Calculations on SrCuOS (space group Pmmm, #47) with BLYP yield a mean magnitude of the group velocity on the Fermi surface of 5.336 10⁵ m/s.

With r²SCAN, we obtain for ZrN (space group P6₃/mmc, #194) (+1.6% (0001) biaxial strain) (remark: doubtful) a mean magnitude of the group velocity on the Fermi surface of 4.618 10⁵ m/s.